gas-phase abstraction from GeH₄ by NH₂ to form GeH₃ and NH₃ was studied in r2SCAN-D4//ωB97X-D3(BJ), where its ΔrH(298 K) equals -83.5 kJ mol⁻¹.
the gas-phase reaction SiF₄ + CH₃SH → SiF₃SCH₃ + HF was studied in ωB97M-V//ωB97X-D3(BJ), where its ΔrH(298 K) equals 88.2 kJ mol⁻¹, its reaction Gibbs energy ΔrG at 100 °C and 1 bar equals 88.8 kJ mol⁻¹, its reaction Gibbs energy ΔrG at 200 °C and 1 bar equals 89.2 kJ mol⁻¹, its reaction Gibbs energy ΔrG at 300 °C and 1 bar equals 89.5 kJ mol⁻¹ and its reaction Gibbs energy ΔrG at 400 °C and 1 bar equals 89.7 kJ mol⁻¹.
Within PBE0-D3(BJ)//ωB97X-D3(BJ), the gas-phase reaction TiHI₃ + H₂ → TiH₂I₂ + HI (remark: the same calculation in ωB97M-V missed its lab check on transition metals' reaction enthalpies) is found to have a ΔrH(298 K) of 181.4 kJ mol⁻¹.
Within PBE0-D3(BJ)//ωB97X-D3(BJ), the gas-phase insertion ScCp2Cl + SiH2 → Sc(SiH2Cl)Cp2 (remark: the same calculation in ωB97M-V missed its lab check on transition metals' reaction enthalpies; the bond is only partly broken in the product) is found to have a ΔrH(298 K) of -184.9 kJ mol⁻¹.
Within r2SCAN-D4//ωB97X-D3(BJ), the gas-phase protolysis WH2Cp2 + PH3 → WH2(PH2)Cp + CpH (remark: the same calculation in ωB97M-V missed its lab check on transition metals' reaction enthalpies) is found to have a ΔrH(298 K) of 231.6 kJ mol⁻¹.
the vapor-phase ligand metathesis of RuCl₄ with SiH(CH₃)₃ giving RuHCl₃ and SiCl(CH₃)₃ was studied in r2SCAN-D4//ωB97X-D3(BJ) (remark: not checked against measurements; a ground state's spin is unsure), where its ΔrH(298 K) equals -86.0 kJ mol⁻¹.
the gas-phase reaction W(CH₃)₅F + HF → W(CH₃)₄F₂ + CH₄ was studied in ωB97M-V//ωB97X-D3(BJ) (remark: this method missed its lab check on transition metals' reaction enthalpies), where its ΔrH(298 K) equals -156.5 kJ mol⁻¹, its reaction Gibbs energy ΔrG at 100 °C and 1 bar equals -153.6 kJ mol⁻¹, its reaction Gibbs energy ΔrG at 200 °C and 1 bar equals -152.5 kJ mol⁻¹, its reaction Gibbs energy ΔrG at 300 °C and 1 bar equals -151.1 kJ mol⁻¹ and its reaction Gibbs energy ΔrG at 400 °C and 1 bar equals -149.6 kJ mol⁻¹.
the gas-phase abstraction Pt(MeCp)(CH3)3 + O → Pt(cyclo[C(CH2)CHCHCHCH])(CH3)3 + OH was studied in PBE0-D3(BJ)//ωB97X-D3(BJ) (remark: the same calculation in ωB97M-V missed its lab check on transition metals' reaction enthalpies), where its ΔrH(298 K) equals -52.8 kJ mol⁻¹.
Within PW6B95-D3(BJ)//ωB97X-D3(BJ), the gas-phase protolysis MgCp2 + HI → MgCpI + CpH is found to have a ΔrH(298 K) of -45.7 kJ mol⁻¹.
Within CCSD(T)//ωB97X-D3(BJ), the vapor-phase ligand metathesis of Hf(CH₃)₂Cl₂ with Al(CH₃)₃ giving Hf(CH₃)₃Cl and Al(CH₃)₂Cl (remark: not checked against measurements) is found to have a ΔrH(298 K) of 35.7 kJ mol⁻¹.
the gas-phase reaction Ru(C2H5)Cp(CO)2 + Si(OH)3(Si(OH)3) → Ru(Si(OH)3)Cp(CO)2 + Si(OH)3(CH2CH3) (second reactant: a molecular model of an oxygen vacancy, which is an Si-Si bond; surface modeled: silica) was studied in PW6B95-D3(BJ)//ωB97X-D3(BJ) (remark: not checked against measurements), where its ΔrH(298 K) equals -149.3 kJ mol⁻¹.
the gas-phase reaction W(NH₂)₂Cl₄ + NH₃ → W(NH₂)₃Cl₃ + HCl was studied in r2SCAN-D4//ωB97X-D3(BJ) (remark: the same calculation in ωB97M-V missed its lab check on transition metals' reaction enthalpies), where its ΔrH(298 K) equals 17.8 kJ mol⁻¹.
Within PW6B95-D3(BJ)//ωB97X-D3(BJ), the gas-phase reaction SiH₂I₂ + HN(CH₃)₂ → SiH₂IN(CH₃)₂ + HI is found to have a ΔrH(298 K) of 8.9 kJ mol⁻¹.
the formation of IrO(CH₂CHCH₂)(CO)₃ and N₂ from Ir(CH₂CHCH₂)(CO)₃ and N₂O by gas-phase O-atom transfer was studied in PBE0-D3(BJ)//ωB97X-D3(BJ) (remark: the same calculation in ωB97M-V missed its lab check on transition metals' reaction enthalpies; a species has a lower, rearranged form), where its ΔrH(298 K) equals 37.8 kJ mol⁻¹.
the gas-phase abstraction Sc(Me-amd)Cp2 + CH3 → Sc(CH3NC(CH3)NCH2)Cp2 + CH4 (Me-amd: N,N'-dimethylacetamidinate) was studied in PBE0-D3(BJ)//ωB97X-D3(BJ) (remark: the same calculation in ωB97M-V missed its lab check on transition metals' reaction enthalpies), where its ΔrH(298 K) equals -85.6 kJ mol⁻¹.
Within ωB97M-V//ωB97X-D3(BJ), the gas-phase reaction Hf(CH₃O)(NH₂)₃ + NH₃ → Hf(NH₂)₄ + CH₃OH (remark: this method missed its lab check on transition metals' reaction enthalpies) is found to have a ΔrH(298 K) of 76.5 kJ mol⁻¹, a reaction Gibbs energy ΔrG at 100 °C and 1 bar of 71.3 kJ mol⁻¹, a reaction Gibbs energy ΔrG at 200 °C and 1 bar of 68.7 kJ mol⁻¹, a reaction Gibbs energy ΔrG at 300 °C and 1 bar of 65.8 kJ mol⁻¹ and a reaction Gibbs energy ΔrG at 400 °C and 1 bar of 62.7 kJ mol⁻¹.
the gas-phase reaction AlF₃ + CH₃SH → Al(CH₃S)F₂ + HF was studied in ωB97M-V//ωB97X-D3(BJ), where its ΔrH(298 K) equals 72.8 kJ mol⁻¹, its reaction Gibbs energy ΔrG at 100 °C and 1 bar equals 74.5 kJ mol⁻¹, its reaction Gibbs energy ΔrG at 200 °C and 1 bar equals 75.5 kJ mol⁻¹, its reaction Gibbs energy ΔrG at 300 °C and 1 bar equals 76.4 kJ mol⁻¹ and its reaction Gibbs energy ΔrG at 400 °C and 1 bar equals 77.3 kJ mol⁻¹.
Within PW6B95-D3(BJ)//ωB97X-D3(BJ), the gas-phase abstraction Rh(EtCp)(chd) + F → Rh(cyclo[C(CHCH3)CHCHCHCH])(chd) + HF (chd: 1,3-cyclohexadiene) (remark: the same calculation in ωB97M-V missed its lab check on transition metals' reaction enthalpies) is found to have a ΔrH(298 K) of -196.6 kJ mol⁻¹.
Within PW6B95-D3(BJ)//ωB97X-D3(BJ), the gas-phase oxidative addition of GeH₄ to MoCl₄ to form MoH(GeH₃)Cl₄ (remark: the same calculation in ωB97M-V missed its lab check on transition metals' reaction enthalpies) is found to have a ΔrH(298 K) of 112.4 kJ mol⁻¹.
Within CCSD(T)//ωB97X-D3(BJ), the gas-phase addition MoO2Cl2 + SiH3N(CH3)2 → MoO(N(CH3)2)(SiH3O)Cl2 (remark: not checked against measurements) is found to have a ΔrH(298 K) of -81.9 kJ mol⁻¹.
the gas-phase reaction TiI₄ + CH₃CH₂OH → Ti(CH₃CH₂O)I₃ + HI was studied in CCSD(T)//ωB97X-D3(BJ) (remark: the same calculation in ωB97M-V missed its lab check on transition metals' reaction enthalpies), where its ΔrH(298 K) equals -25.9 kJ mol⁻¹.
Within r2SCAN-D4//ωB97X-D3(BJ), the gas-phase reaction HfCpCl3 + Si(OH)(OSiH3)3 → Hf(OH)Cl3 + Si(OSiH3)3(cyclo[CHCHCHCHCH]) (second reactant: a molecular model of a lone silanol; surface modeled: silica) (remark: not checked against measurements) is found to have a ΔrH(298 K) of 104.3 kJ mol⁻¹.
the gas-phase reaction CrO₂Cl₂ + HI → CrO₂ClI + HCl was studied in CCSD(T)//ωB97X-D3(BJ) (remark: the same calculation in ωB97M-V missed its lab check on transition metals' reaction enthalpies), where its ΔrH(298 K) equals -14.4 kJ mol⁻¹.
the gas-phase oxidative addition Rh(MeCp) + SiH4 → RhH(MeCp)(SiH3) was studied in PBE0-D3(BJ)//ωB97X-D3(BJ) (remark: the same calculation in ωB97M-V missed its lab check on transition metals' reaction enthalpies; a species has a lower isomer), where its ΔrH(298 K) equals -175.2 kJ mol⁻¹.